DFT results

Crystal & Symmetry & Functional & Result \\
\hline
Mg2Nb2O7 & C2/m & DFT-HSE06 & calculated least direct gap 5.14 eV; calculated band gap with spin-orbit coupling 4.98 eV \\
Zr4MnFe3 & P4/mmm & DFT-r2SCAN & permittivity at 633 nm (ε1) 1.7; permittivity at 633 nm (ε2) 16 \\